First-principles data

With LAK ΔSCF on r2SCAN geometries, we obtain for the nearest metal to an H on metal at an O vacancy holding one H (charge +1) in low-density a-InGaZnO4 (ρ = 5.24 g/cm³) (remark: not checked against measurements; a learned potential made the glass; some sites include a lasting rearrangement of the glass) an In 3d ΔBE spread (1σ over the 4 selected sites that are In) of 0.23 eV.
Calculations on the metal atom (of those within 4 Å) whose 1s level changes most at interstitial H (charge +1) in amorphous In-Ga-Zn-O (In:Ga:Zn = 1:1:4) with HSE06 ΔSCF on r2SCAN geometries (remark: not checked against measurements; a learned potential made the glass; most sites include a lasting rearrangement of the glass) yield an In 3d ΔBE spread (1σ over the 4 selected sites that are In) of 0.35 eV.